DFT results

DFT-r2SCAN gives calcite-type FeBO3 (R-3c) a lattice constant a of 4.624 Å and a lattice constant c of 14.49 Å. Experiment gives it a = 4.626, c = 14.496 Å (calcite structure).
DFT-r2SCAN predicts that Pb substituting for In (site 1 of 3) in In3GaP4 (R3m) (1 in 12) has a lattice constant a of 4.118 Å, a lattice constant c of 40.43 Å, a mean distance from the doped site to its 4 nearest neighbours of 2.663 Å and a change in volume per atom of 1.567 %.
DFT (LDA) predicts that a sheet of α-HgI2 (P42/nmc) (2 layers) has a hole mass (harmonic mean over directions) of 0.932 m_e.
DFT-PBE predicts that the (11-20) surface of SnSiGe2 (R3m) (8.2 Å film, hydrogen-capped) has an electron affinity of 3.49 eV.